Computed values

[DFT-PBEsol] TiVO4 (space group I-4m2): net magnetic moment μ = 0.16 Bohr magnetons per atom
[DFT (r2SCAN)] CrPt2In (space group P4/mmm), (001)-plane biaxial strain: -2.4%: net magnetic moment μ = 0.00 Bohr magnetons per atom
[hybrid DFT (HSE06)] UNi4In (space group F-43m): net magnetic moment μ = 0.59 Bohr magnetons per atom
[r²SCAN+SOC] FeIr2Zn (space group P4/mmm), +3% equibiaxial strain in (001), other strain components zero: net magnetic moment μ = 0.00 Bohr magnetons per atom
[HISS] ScBi3Ru2O9 (space group C2/m): net magnetic moment μ = 0.13 Bohr magnetons per atom
[DFT-PBEsol] Ir5Co7 (space group P3m1) (remark: not the ground state): net magnetic moment μ = 0.95 Bohr magnetons per atom
[DFT (r2SCAN)] NbCo2Ir (space group Fm-3m), fixed NbCo2Al cell: net magnetic moment μ = 1.05 Bohr magnetons per atom
[DFT (LDA)] MnCoO4 (space group P2_1) (remark: doubtful): net magnetic moment μ = 0.33 Bohr magnetons per atom
[DFT-PBEsol] CoFe6 (space group R-3m), on the lattice of CoCu6: net magnetic moment μ = 2.24 Bohr magnetons per atom
[DFT-PBEsol] Mn3Pb3Se5Te (space group P3m1): net magnetic moment μ = 1.22 Bohr magnetons per atom
[BLYP] Mn2Cd5Ga (space group Pbam): net magnetic moment μ = 0.84 Bohr magnetons per atom
[GAM] Ti4FeAl2O (space group P-3m1) (remark: doubtful: it relaxed to a cell whose proportions differ from the given one's by over 8%): net magnetic moment μ = 0.29 Bohr magnetons per atom
[HLE17] Cs4IrS4 (space group C2/m), uniaxial [100] strain of +1.5% (remark: not the ground state): net magnetic moment μ = 0.33 Bohr magnetons per atom
[RS-DDH] TlNiAlF6 (space group P312), (0001)-plane biaxial strain: +3.6%: net magnetic moment μ = 0.22 Bohr magnetons per atom
[DFT-PBEsol] NiV2MoO6 (space group R3) (remark: not the ground state): net magnetic moment μ = 0.05 Bohr magnetons per atom
[DFT-PBEsol] SrCuO2 (space group Cmcm), -2% uniaxial strain along [010]: net magnetic moment μ = 0.00 Bohr magnetons per atom